{"compound": "ZnVO3", "space_group": "Cmcm", "method": "DFT (PBEsol)", "CBM effective mass [m₀]": 1.49}
{"compound": "Mg2AgInSe4", "space_group": "I-42m", "method": "r2SCAN meta-GGA", "CBM effective mass [m₀]": 0.17}
{"compound": "SrMg5Te2Se4", "space_group": "C2", "method": "DFT (PBEsol)", "CBM effective mass [m₀]": 0.34}
{"compound": "Mg2Zn4S5Te", "space_group": "Cm", "method": "r2SCAN meta-GGA", "CBM effective mass [m₀]": 0.21}
{"compound": "CdSnO3", "space_group": "R3c", "method": "PBEsol+D3", "CBM effective mass [m₀]": 0.13}
{"compound": "AgBSe2", "space_group": "P-1", "system": "sheet, 2 layers", "method": "DFT-LDA", "CBM effective mass [m₀]": 0.40}
{"compound": "AlGaSb2O8", "space_group": "Cm", "method": "optB88-vdW", "CBM effective mass [m₀]": 0.24}
{"compound": "CaCuTeF", "space_group": "P4/nmm", "method": "DFT (PBEsol)", "CBM effective mass [m₀]": 0.24}
{"compound": "Fe4As4TeSe3", "space_group": "P1", "method": "r2SCAN meta-GGA", "remark": "doubtful", "CBM effective mass [m₀]": 1.96}
{"compound": "Pb3STeSe", "space_group": "C2/m", "method": "HISS", "remark": "doubtful", "CBM effective mass [m₀]": 0.16}
{"compound": "La2LuScO6", "space_group": "P3m1", "method": "r2SCAN+rVV10", "CBM effective mass [m₀]": 1.28}
{"compound": "Cd3Zn2S2Te3", "space_group": "Imm2", "method": "DFT (PBEsol)", "CBM effective mass [m₀]": 0.08}